Computed values

Within PW91, monoclinic ordered W0.25Mo0.75Te0.5S1.5 (Pm) (remark: doubtful: it includes the strain energy of another functional's geometry) is found to have an energy of mixing from WMo3Te8 and WMo3S8 in the Pmm2 structure of 18.39 meV/atom.